First-principles data

We ran r2SCAN on HSE06 geometries on the lanthanum-titanium pair (La(Hf)–Ti(Hf)) in ordered Hf0.5Zr0.5O2 [Pc] (polar orthorhombic phase, Hf and Zr in alternate (001) planes, charge 0, spin 1/2, about C1 symmetry, nucleus: Zr with 7 O at 2.03 to 2.29 Å, 2.26 Å from the atom with the most spin) (remark: hardly checked against measurements for such a metal; a lower, rearranged state exists; the isotropic part lacks core polarization; in a test radical the isotropic part was over 25% off the all-electron value) and found that its Zr-91 spin-dipolar hyperfine constant A_dip (A∥ = A_iso + 2A_dip) is -0.41 MHz. We ran HSE06 on r2SCAN geometries on an O atom (bonded to 1 Ga and 3 Zn; to 1 Ga and 2 Zn without the defect; 3.26 Å from the defect) at an O vacancy holding one H (charge -1; as H on metal; the missing O was bonded to 4 Zn; nearest metals Zn at 1.6 Å, Zn at 1.8 Å, Zn at 2.1 Å, Zn at 2.3 Å and Zn at 3.1 Å) in amorphous Ga-Zn-O with Ga:Zn = 1:5 (remark: such values missed their lab check; a learned potential made the glass; it may ionize in a larger cell; metals trap two of the electrons, and in HSE06 such forms are almost never as stable as charge +1; the sign means little, as η is near 1) and found that its NQCC C_Q for ¹⁷O is -2.40 MHz. We ran LAK on r2SCAN geometries on an O atom (bonded to 1 In and 2 Ga; 2.58 Å from the defect) at interstitial H (charge -1; as H on metal; nearest metals In at 1.8 Å, In at 1.9 Å, Ga at 2.6 Å, Ga at 3.0 Å and Ga at 3.1 Å) in amorphous In-Ga oxide (In:Ga = 1:2) (remark: such values missed their lab check; a learned potential made the glass; usually not the lowest form at this charge; includes a lasting rearrangement of the glass) and found that its NQCC C_Q for ¹⁷O is 4.69 MHz. We ran PBEsol ΔSCF on r2SCAN geometries on Mg on Hf's site next to S on O's site in monoclinic HfO2 [P21/c] (charge +2, on the O site with 3 Hf at 2.04 to 2.14 Å, atom: S with 2 O at 1.57 to 1.62 Å, 1 Mg at 2.34 Å and 2 Hf at 2.64 to 3.31 Å, part of the defect) (remark: such values missed their lab check, which had only other elements) and found that its S 2p core-level binding energy shift relative to substitutional S on the O site in charge state 0 is 5.20 eV. We ran PBEsol on HSE06 geometries on the calcium-scandium pair (Ca(Ga)–Sc(Ga)) in wurtzite GaN (charge 0, spin 1/2, about C1 symmetry, nucleus: Ga with 4 N at 1.92 to 1.96 Å, 1.96 Å from the atom with the most spin, the lower in isotropic coupling's size of 2 such) (remark: the isotropic part lacks core polarization) and found that its A_iso(⁶⁹Ga) is -56.0 MHz and its dipolar hyperfine coupling T(⁶⁹Ga) (A∥ = A_iso + 2T) is 2.36 MHz. When a Si vacancy defect near the (111) Si/SiO2 interface (1.9 Å on the Si side of interface 1, site bonded to 4 Si atoms) is calculated with HSE06 (remark: one site in one model), the total spin magnetization in charge state -1 is 1 μ_B, the smallest Si-Si interatomic distance across the vacant site (charge state -1) is 2.58 Å and the Hirshfeld spin population of the most spin-polarized atom, Si, charge state -1 is 0.42 μ_B. We ran r2SCAN ΔSCF on r2SCAN+rVV10 geometries on an N atom (in C6H17N3Zr; bonded to 2 C and Zr; accepting an H bond from O) of the adsorbed product of the step O-Zr(NMe2)3* + O → O-Zr(NMe2)2(NMeCH2)* + OH (earlier: Zr(NMe2)4 binds at O-H and loses NMe2 as HNMe2) on α-cristobalite SiO2(101) with 4.9 single silanols per nm² (coverage 0.61 per nm²) (remark: not checked against measurements; the product may have lower forms) and found that its N 1s binding energy shift with respect to N bound to 2 C and one Zr in gas-phase TDMAZr is 0.78 eV, its N 1s initial-state CLS (vs. N bonded to 2 C and Zr in gas-phase TDMAZr) is 1.43 eV and its core-hole screening contribution to the nitrogen 1s shift relative to N bonded to 2 C and Zr in gaseous Zr(NMe2)4 is -0.65 eV. We ran RPBE//rev-vdW-DF2 on the reaction SiBr3CH3* → SiBr2CH3* + Br* on Mo/Si-terminated tetragonal MoSi2(110) (remark: further bonds break past the saddle) and found that its forward barrier Ea,fwd, referenced to the adsorbed reactant is 0.40 eV and its transition-state energy referenced to the vapour-phase reactant is -0.33 eV. We ran r²SCAN on a Zn atom (bonded to 4 O; 3.19 Å from the defect) at an O vacancy holding one H (charge +1; as H on metal; the missing O was bonded to 2 In and 1 Ga; nearest metals In at 1.9 Å, In at 2.1 Å, Ga at 2.8 Å, Zn at 3.3 Å and Ga at 3.4 Å) in amorphous phase of In-Ga-Zn-O with 1:3:2 cation stoichiometry (remark: not checked against measurements; a learned potential made the glass; without the cell's charged background, about 0.2 eV higher per unit of positive charge; with the core hole its sign may differ) and found that its Zn 1s binding energy shift in the initial-state approximation, relative to the Zn mean in the pristine film is -0.01 eV and its initial-state Zn 1s core-level shift (CLS) from the same atom's binding energy in the pristine structure is 0.02 eV. We ran TASK on near-interfacial H_i defect in an a-HfO2/a-Al2O3 stack (distance to interface 1 = 5.8 Å, in a-HfO2, CN(O) = 1 at q = +1, CN(Hf) = 3 at q = -1) (remark: one site in one model; a metastable level in HSE06; the H stays a proton, with its electrons on the stack's own atoms; its depth differs with its charge; the same calculation in HSE06 missed its lab check) and found that its 0/-1 CTL referenced to the VBM of amorphous HfO2 is 2.54 eV. We ran PBEsol on r2SCAN geometries on sodium diffusing by the vacancy mechanism in Ni3Si [Pm-3m] (replacing nickel, with a nickel-site vacancy as its partner) (remark: the same calculation in r2SCAN missed its lab check; an upper bound) and found that its diffusion activation energy at constant vacancy concentration is 0.82 eV. When manganese at the zinc position (Mn(Zn)) in sphalerite ZnSe (at the chemical-potential limit giving the lowest formation energy, Δμ(Mn) = -1.87 eV, Δμ(Zn) = -1.55 eV (elemental references)) is calculated with r2SCAN with HSE06 band edges (remark: the defect may not keep this charge in a larger cell; not checked against measurements), the ΔEf(q = +1) with the Fermi energy at the VBM is 0.18 eV. When SiFCH3(ads) → CH3(ads) + SiF(ads) on Mo5Si3(110) with Si termination is calculated with optB88-vdW//rev-vdW-DF2 (remark: the same calculation in rev-vdW-DF2 missed its lab check), the forward barrier Ea,fwd, referenced to the adsorbed reactant is 1.55 eV. When iridium diffusing by the vacancy mechanism in ZrN [Fm-3m] (Zr-substitutional, in a pair with V_Zr, rich limits at Δμi = 0 or zero vacancy formation energy, whichever is reached first, without other compounds) is calculated with PBEsol on r2SCAN geometries (remark: the same calculation in r2SCAN missed its lab check; diffusion in real samples may be far faster), the activation energy of diffusion with equilibrium vacancies, Zr-rich is 5.50 eV and the activation energy of diffusion with equilibrium vacancies, N-rich is 2.53 eV. We ran CCSD(T)//ωB97X-D3(BJ) on the gas-phase dissociative electron attachment e⁻ + TiCl3(NMe2) → TiCl3⁻ + NMe2 (remark: not checked against measurements; a large triples correction) and found that its 0 K thermochemical limit for the reaction is 1.47 eV. We ran LAK ΔSCF on r2SCAN geometries on a Ga atom (with a share of the trapped electrons; neighbours O at 1.95, 1.97, 2.09 and 2.24 Å; nearest metal Zn at 2.34 Å; 3.68 Å from the defect) at interstitial H (charge -1; as a hydroxyl; nearest metals Zn at 2.5 Å, Ga at 2.5 Å, Zn at 2.6 Å, Ga at 2.8 Å and Ga at 3.0 Å) in amorphous Ga-Zn-O with Ga:Zn = 5:1 (remark: not checked against measurements; a learned potential made the glass; metals trap two of the electrons; without the cell's charged background, about 0.2 eV higher per unit of positive charge) and found that its Ga 2p chemical shift in binding energy, referenced to the average of all Ga sites in the defect-free film is -1.10 eV. We ran PBEsol (partly with r2SCAN force constants) + T-matrix and Boltzmann transport on palladium in an interstitial position (Pd(i)) in Si-I (neutral charge state) (remark: the same calculation in r2SCAN missed its lab check; rough, as an atom is too loosely held to be harmonic) and found that its defect concentration for a 10% reduction in lattice thermal conductivity at 300 K is 2.9e+18 cm⁻³ and its defect concentration for a 50% reduction in lattice thermal conductivity at 300 K is 5.4e+19 cm⁻³. We ran PBEsol + transition-state theory with r2SCAN vibrations on Al6Re [Cmcm] (0.2 at.% excess Re) (remark: the same calculation in r2SCAN missed its lab check on diffusion in compounds; a lower path may exist) and found that its Ea of the formula-unit net-transport diffusivity (not tracer) at 300 °C, ∥ a is 2.32 eV, its log10 of the mass-transport (not tracer) diffusion coefficient of whole formula units in cm²/s at 100 °C along the a axis is -33.1, its log10 of the mass-transport (not tracer) diffusion coefficient of whole formula units in cm²/s at 300 °C along the a axis is -22.2 and its log10 of the mass-transport (not tracer) diffusion coefficient of whole formula units in cm²/s at 400 °C along the a axis is -19.1. We ran HSE06 on tantalum at the aluminum position (Ta(Al)) in alpha-Al2O3 (charge -3, spin 1/2, about C1 symmetry, nucleus: Al with 5 O at 1.82 to 2.10 Å, 2.52 Å from the atom with the most spin) (remark: this charge is never the stable one; the isotropic part lacks core polarization) and found that its principal ²⁷Al hyperfine coupling of smallest magnitude is 65.3 MHz, its principal ²⁷Al hyperfine coupling of second-largest magnitude is 66.5 MHz and its largest-magnitude principal value of the ²⁷Al hyperfine tensor is 82.2 MHz. When a near-interface Si dangling bond with three Si back-bonds at HfSiO4/Si(001) (0.5 Å into the Si from interface 2, the lower (001) face of Si against HfSiO4, total charge 0, reaction: Si-Cl + H2O → Si-OH + HCl) is calculated with r2SCAN + harmonic transition-state theory (remark: one path at one site in one model; more than one step, with one saddle converged; only H's modes are counted; no tunnelling; not checked against measurements), the KIE (kH/kD) of the forward reaction at 125 °C is 2.8 and the KIE (kH/kD) of the forward reaction at 400 °C is 1.9. We ran r²SCAN on one impact of a neutral 25 eV H atom on clean Mo(110) surface (normal incidence, impact line 0.87 Å from a top Mo atom and 0.84 Å from another Mo atom 2.1 Å below the top, slab at 0 K, at peak force on the projectile) (remark: not checked against measurements; one trajectory, not a mean; leaves out the loss to the electrons, which may be larger) and found that its potential energy with respect to the substrate at rest and the projectile at infinite separation is 22.12 eV. When a gallium-on-arsenic antisite (Ga(As)) in cubic GaAs (overall spin moment 0 μB when the defect charge is 0, 1 μB when it is -1) is calculated with DD-r2SCAN (remark: the spin is unsure), the offset ΔQ of the potential energy curve minima for charge states 0 and -1 is 2.71 amu^½ Å and the largest atomic displacement between the 0 and -1 charge states is 0.24 Å. When an O atom (bonded to 4 In; 3.00 Å from the defect) at interstitial H (charge -1; as H on metal; nearest metals Ga at 1.5 Å, In at 2.5 Å, Ga at 2.6 Å, Ga at 3.1 Å and In at 3.4 Å) in amorphous In-Ga-O with In:Ga = 2:1 is calculated with r²SCAN (remark: such values missed their lab check; a learned potential made the glass; usually not the lowest form at this charge; includes a lasting rearrangement of the glass), the NQCC C_Q for ¹⁷O is 3.14 MHz and the asymmetry ηQ of the quadrupole coupling tensor is 0.01. We ran ωB97M-V//ωB97X-D3(BJ) on the gas-phase dissociation Mn(NH2)(CO)3⁻ → Mn(CO)3⁻ + NH2 (remark: not checked against measurements; the double hybrid and the other functionals disagree; a ground state's spin is unsure; spin-contaminated) and found that its D(0 K) is 3.61 eV.